{"formula": "amorphous In-Ga-Zn oxide (In:Ga:Zn = 1:4:1)", "case": "O atom (bonded to 3 Ga at 1.87 to 1.99 Å), defect-free, quenched sample 3", "xc": "HSE06 on r2SCAN geometries", "remark": "such values missed their lab check; a learned potential made the glass", "C_Q (e²qQ/h) of ¹⁷O [MHz]": 6.32}
{"formula": "amorphous indium-zinc oxide (1:1 In:Zn)", "case": "O atom (bonded to 3 In; 3.11 Å from the defect) at an O vacancy (charge +2; the missing O was bonded to 1 In and 2 Zn; nearest metals Zn at 2.1 Å, Zn at 2.1 Å, In at 2.5 Å, In at 3.4 Å and Zn at 3.5 Å)", "xc": "HSE06 on r2SCAN geometries", "remark": "such values missed their lab check; a learned potential made the glass", "C_Q (e²qQ/h) of ¹⁷O [MHz]": 5.70}